DFT results

| Crystal | Space group | Theory | Remark | Net moment [μB per atom] |
|---|---|---|---|---|
| Ba1 S1 Se1 | Cc | r²SCAN | - | 0.00 |
| CrNi | P4/mmm | r²SCAN | - | 0.10 |
| MgCoSi2O6 | C2/c | r2SCAN+U | - | 0.00 |
| Na7 Nb1 Se8 Si1 | P1 | r²SCAN | - | 0.00 |
| Ag2 Ba1 Pb1 S3 | P2/m | HSE | - | 0.00 |
| Ni3 Sb2 Te2 | Cm | r²SCAN | - | 0.00 |
| Ga3 Y2 | Cmcm | r²SCAN | - | 0.05 |
| Zr2InC MAX phase | - | r²SCAN | - | 0.00 |
| NiIrO3 | P-1 | r2SCAN+U | - | 0.00 |
| KTcO(PO4) | Pna21 | r²SCAN | the magnetic order is undecided | 0.00 |
| H2 Mn2 V1 | C2/m | r²SCAN | - | 0.00 |
| C2 N4 S2 | C2/m | r²SCAN | - | 0.00 |
| F6 Rb1 Sr2 Tl1 | Fm-3m | r2SCAN0 | - | 0.00 |
| Heusler Cu2TiIn | Fm-3m | GGA-PBE | - | 0.00 |
| Cu2 Eu3 N1 P2 | R-3m | GGA-PBE | - | 2.52 |
| H11 Mg2 Ta7 | C2/m | r²SCAN | - | 0.00 |